DFT-r2SCAN run on Ti2InC (P63/mmc) finished: formation enthalpy = -0.80 eV atom⁻¹
r²SCAN+U run on alpha-V₂Cu₃O₈ finished: formation enthalpy = -1.64 eV atom⁻¹
DFT-r2SCAN run on hexagonal AlTi₂B₂ (P6̄m2, hexagonal) finished: formation enthalpy = -0.83 eV atom⁻¹
r²SCANh run on brookite TiO2 (Pbca) finished: formation enthalpy = -3.36 eV atom⁻¹ [experimental value: formation enthalpy -941.8 kJ/mol (brookite, 298 K)]